{"compound": "CaCu₄Zn₂", "system": "(101)-oriented film, thickness ≈ 8 Å, indices referred to the ordered cell", "method": "r²SCAN", "density of states within about 0.2 eV of the Fermi level [states/eV per atom]": 0.407}
{"compound": "LaGa3", "space_group": "C2/m", "system": "(010) surface, 10.6 Å film", "method": "LDA", "density of states within about 0.2 eV of the Fermi level [states/eV per atom]": 0.418}
{"compound": "tetragonal CaY₂Ru (110)", "space_group": "P4/mmm, tetragonal", "system": "7.2 Å thick", "method": "HSE", "density of states within about 0.2 eV of the Fermi level [states/eV per atom]": 0.856}
{"compound": "rhombohedral Hf₆SnC (11-20)", "space_group": "R-3, rhombohedral", "system": "4.2 Å thick", "method": "GGA-PBEsol", "density of states within about 0.2 eV of the Fermi level [states/eV per atom]": 1.149}
{"compound": "Ta4TiC5", "space_group": "Immm", "method": "N12", "density of states within about 0.2 eV of the Fermi level [states/eV per atom]": 0.305}
{"compound": "hexagonal Sc₂TiB₆", "space_group": "P6/mmm, hexagonal", "method": "BLYP", "density of states within about 0.2 eV of the Fermi level [states/eV per atom]": 0.284}
{"compound": "rhombohedral Sn₂Si₇C (11-20)", "space_group": "R3m, rhombohedral", "system": "7.7 Å thick", "method": "SOGGA", "density of states within about 0.2 eV of the Fermi level [states/eV per atom]": 0.338}
{"compound": "monoclinic ScHf₅C₆ (010)", "space_group": "C2/m, monoclinic", "system": "9.8 Å thick", "method": "EV93", "density of states within about 0.2 eV of the Fermi level [states/eV per atom]": 0.381}